Task: estimate the PBE+D3(BJ) result for a P substitutional on C (PC) in LaB2C2 [P4/mbm, #127] (25% P).
Answer: electronic DOS in a window of about ±0.4 eV centered on the Fermi energy 0.229 states/eV per atom

Task: estimate the PBE+D3(BJ) result for a neutral Se vacancy (next to 3 V) in VNbSe4 [P-6m2] (24-atom cell, from the pure elements).
Answer: E_f 2.08 eV

Task: estimate the DFT-PBE result for the β-nickel monoaluminide (110) surface (10.1 Å film) (remark: doubtful: it includes the strain energy of another functional's geometry).
Answer: E_surf 1.56 J/m²

Q: What does revPBE+D3 give for Mg2SiGeO6 [R3, #146]?
A: The E_f is -2.42 eV per atom.

Q: What does Stillinger-Weber (force field) give for a freestanding sheet of ordered Mo0.75W0.25Te2 (remark: doubtful: the cell and its end members may not have kept one structure)?
A: The alloy formation energy referenced to the corresponding MoTe2 and WTe2 sheets is 0.001 meV atom⁻¹.

Task: estimate the DFT-PBE result for MoRu [P-6m2, #187].
Answer: volume per atom 14.8 Å³/atom

Q: What does PET-OMat-S (machine-learned potential) give for a neutral Th-on-Rh antisite in ThRh3 [Pm-3m] (32-atom cell, Th-rich)?
A: The E_f is -0.20 eV.

Q: What does DFT (LDA) give for Al substituting for Mg in MgSnSSe [R3m] (1 in 7)?
A: The calculated occupied-unoccupied gap is 0.000 eV.

Q: What does DFT-PBEsol give for the FeCo2 (0001) surface [P-3m1, #164] (18.2 Å film)?
A: The electronic DOS in a window of about ±0.2 eV centered on the Fermi energy is 1.237 states/eV per atom, the near-E_F spin polarization is -55.71 % and the maximum site-projected spin moment is 2.359 Bohr magnetons.

Task: estimate the HSE06@PBE result for an Al substitutional on In (AlIn) (site 1 of 2) in InGa2N3 [Cm, #8] (1 in 4).
Answer: calculated widest gap in the density of states around E_F 2.177 eV and calculated occupied-unoccupied gap 2.177 eV

Task: estimate the PET-MAD-S 1.6 (machine-learned potential) result for AlInPSb [Pmm2, #25].
Answer: volume per atom 27.2 Å³/atom

Task: estimate the DFT-PBE result for the CuInSSe (11-20) surface [R3m, #160] (8.0 Å film).
Answer: electron affinity χ 4.42 eV

Task: estimate the r²SCAN+rVV10 result for Ga substituting for As in CoAs [Pnma] (1 in 16).
Answer: electronic DOS in a window of about ±0.4 eV centered on the Fermi energy 0.431 states/eV per atom, total spin magnetic moment of the cell 3.838 Bohr magnetons and maximum site-projected spin moment 0.514 Bohr magnetons

Q: What does PET-OMAD-S (machine-learned potential) give for the ordered ZnS0.5Se0.5 (11-20) surface [P3m1, #156] (5.9 Å film)?
A: The E_surf is 0.41 J/m².

Q: What does SevenNet-l3i5 (machine-learned potential) give for Ti6NbMoCo16 [I-42m, #121]?
A: The arithmetic mean of the Voigt and Reuss shear moduli is 68.69 GPa, the VRH Young's modulus is 184.6 GPa, the highest Γ-point phonon frequency of the simulation cell is 350.5 1/cm and the mixing enthalpy with respect to P-4m2 Ti3NbCo8 and P-4m2 Ti3MoCo8 is 2.439 meV atom⁻¹.

Q: What does r²SCAN+rVV10 give for a neutral In vacancy in Cu2InGaO4 [Pmma] (32-atom cell, from the pure elements)?
A: The E_f is 6.26 eV.

Q: What does DFT-r2SCAN give for Li4ClF3 [Pm-3m, #221]?
A: The volume per atom is 10.6 Å³/atom.

Q: What does DFT-PBEsol give for vacancy-ordered double perovskite rubidium hexabromostannate(IV)?
A: The E_f is -1.38 eV per atom.

Q: What does PET-OMat-S (machine-learned potential) give for a neutral Na vacancy defect (VNa) in Na2MgZnAs2 [P-4m2, #115] (under -2% of biaxial strain in the (001) plane, 24-atom cell, from the pure elements)?
A: The E_f is 1.25 eV.

Q: What does PBEsol+U give for the Ba2CuO3 (001) surface [Immm, #71] (12.9 Å film) (remark: doubtful: it includes the strain energy of another functional's geometry)?
A: The E_surf is 0.45 J/m².

Q: What does DFT-r2SCAN give for the FeB-type hafnium monosilicide (100) surface [Pnma, #62] (10.3 Å film)?
A: The workfunction is 2.70 eV.

Task: estimate the DFT (LDA) result for YScGa2N4 [P2/m].
Answer: bulk elastic modulus 215 GPa

Q: What does DFT-r2SCAN give for ordered Cd0.5Hg0.5Te [R3m, #160]?
A: The cell parameter a is 4.645 angstrom and the c lattice constant is 22.74 angstrom.

Task: estimate the PET-MAD-S 1.6 (machine-learned potential) result for ordered Hf0.5Zr2.5N2 [Pm, #6].
Answer: E_f -1.57 eV per atom

Task: estimate the PW91 result for zinc-blende Si0.5Ge0.5.
Answer: Debye temperature from elastic constants 449.6 K

Q: What does DFT-PBE give for the (11-20) surface of Ga2Al3As4Sb [R3m] (4.1 Å film)?
A: The E_vac − E_VBM is 5.38 eV.

Task: estimate the HSE06@PBE result for the Li2TaNbO6 (11-20) surface [R-3, #148] (7.7 Å film).
Answer: E_vac − E_VBM 8.06 eV

Q: What does MACE-MPA-0 (machine-learned potential) give for the VTiCN (11-20) surface [R3m, #160] (4.4 Å film)?
A: The E_surf is 2.74 J/m².

Task: estimate the SevenNet-l3i5+D3(BJ) (machine-learned potential) result for ordered Ga0.2Al0.8P [I-4, #82].
Answer: E_f -0.56 eV per atom

Q: What does DFT (LDA) give for S substituting for Br in Ti2N2ClBr [Pmm2] (1 in 4) (remark: doubtful: it includes the strain energy of another functional's geometry)?
A: The ΔE_sub is 2.29 eV.

Q: What does HSEsol give for tungsten(IV) sulfide [P6_3/mmc, #194]?
A: The calculated bandgap energy is 1.38 eV.
In the lab, WS2 (P63/mmc) shows a band gap of 1.4 eV (2H, bulk, indirect).

Q: What does LAK give for Ag3BiSe3 [R3c, #161]?
A: The hole effective mass m_h* harmonically averaged over directions is 0.425 mₑ.